First-principles data

[PET-MAD corrected by r2SCAN+U, by classical dynamics] triclinic Ga2Mg5La10Ge3O29 [P1]: activation energy for O diffusion with 2% O vacancies from MD with a DFT-corrected potential = 0.59 eV, base-10 logarithm of the oxygen tracer diffusivity D* (or its upper bound) at 1200 K and 2% vacancies on the O sublattice, by MD using a DFT-corrected machine-learning potential = -6.16 cm²/s, base-10 logarithm of the partial ionic conductivity of oxygen at 1200 K with 2% of O sites unoccupied (value or upper bound) = -0.48 log₁₀ of S/cm
[PET-MAD corrected by r2SCAN, by classical dynamics] orthorhombic strontium orthogermanate (Sr2GeO4) [Pnma], element: O, temperature: 1200, vacancies: 2 (remark: from simulated cells that differ widely): activation energy for O diffusion with 2% O vacancies from MD with a DFT-corrected potential = 0.98 eV
[PET-MAD corrected by r2SCAN, by classical dynamics] tetragonal Ti2YRbO6 [P4/mmm], element: O, temperature: 1200, vacancies: 2 (remark: from a line fitted to a curved Arrhenius plot): activation energy for O diffusion with 2% O vacancies from MD with a DFT-corrected potential = 0.71 eV
[PET-OMat corrected by r2SCAN+U, by classical dynamics] monoclinic dibarium ferrite (Ba2Fe2O5) [P2_1]: activation energy for O diffusion with 2% O vacancies from MD with a DFT-corrected potential = 0.58 eV, base-10 logarithm of the oxygen tracer diffusivity D* (or its upper bound) at 1200 K and 2% vacancies on the O sublattice, by MD using a DFT-corrected machine-learning potential = -5.80 cm²/s, base-10 logarithm of the partial ionic conductivity of oxygen at 1200 K with 2% of O sites unoccupied (value or upper bound) = -0.24 log₁₀ of S/cm
[PET-MAD corrected by r2SCAN, by classical dynamics] Ruddlesden-Popper barium orthoplumbate [I4/mmm], element: O, temperature: 1200, vacancies: 2 (remark: from a line fitted to a curved Arrhenius plot): activation energy for O diffusion with 2% O vacancies from MD with a DFT-corrected potential = 0.65 eV